DFT results

## intermetallic WMo₂Cr in #99, (110) surface, t_film = 4.3 Å
HSE results
workfunction: 4.58 eV

## strontium zirconium tantalum oxide Sr₂ZrTaO₆ in #2, neutral point defect V_O (site 3 of 3), 30-atom supercell, referenced to the pure elements
MS-B86bl results
remark: doubtful: it includes the strain energy of another functional's geometry
defect formation enthalpy ΔHf: 6.21 eV

## InAl₂PSb₂ in #156, (11-20) surface, t_film = 8.5 Å
HISS results
calculated Eg: 1.63 eV

## Sr₂HgO₂Br₂ in #12, point defect In_Hg, 1/4 substitution
LDA results
net magnetic moment of the simulation cell (spin only): 0.926 μ_B
largest single-site spin moment (m_max): 0.321 μ_B

## TaNb2O6 in P42/mnm, (001) surface, 8.7 Å film
r2SCAN+D3(BJ) results
E_surf: 1.48 J m⁻²

## PtTa2S4Se2 in C2/m
rVV10 results
volume per atom: 21.0 Å^3/atom

## intermetallic Pd₄Au₃Sn₂ in #12, (010) surface, t_film = 4.1 Å
GGA-PBEsol results
workfunction: 4.88 eV

## ZrO₂ (zirconium(IV) oxide) in #12, (110) surface, t_film = 9.0 Å
LDA results
IP: 7.34 eV